DFT results

1. ordered Ta₀.₂₅Nb₀.₇₅As₀.₅P₀.₅ (Pmm2, orthorhombic), +1.2% [001] uniaxial strain: AM05 density of electronic states g(E) within roughly 0.2 eV on either side of the Fermi level 0.173 states/eV per atom, strain energy 1.372 meV/atom, longitudinal stress in uniaxial tension (+) or compression (−) 2.253 GPa
2. ordered AlSe₀.₅S₀.₅ (P6̄m2, hexagonal), (0001) biaxial strain, ε = -1.5%: PET-OMAD-S+D3(BJ) (machine-learned potential) lowest ω_opt(Γ) (< 0 if imaginary) -32.23 cm⁻¹